- Sn3Si4 [Cm], neutral Si vacancy (site 8 of 8), 42-atom cell: GGA-PBEsol DOS near E_F (about ±0.4 eV) 0.204 states/eV per atom
- W4Mo(0001) slab [No. 166], 13.6 Å thin film: AM05 (remark: doubtful: it includes the strain energy of another functional's geometry) specific surface energy 4.10 J/m^2
- Al2AsSb [No. 115], neutral vacant antimony site, supercell size: 32 atoms, reference: pure elements: RPBE (remark: doubtful: it includes the strain energy of another functional's geometry) formation energy 2.16 eV
- defect chalcopyrite CdGa2Se4 [No. 82], substitutional silicon on the gallium site (site 1 of 2), 25% Si doping, -0.5% biaxial strain in the (001) plane: GGA-PBE length of lattice vector a 5.839 Å, c lattice constant 11.18 Å, avg. dopant–NN distance (4 neighbors) 2.344 Å, change in average atomic volume 1.134 %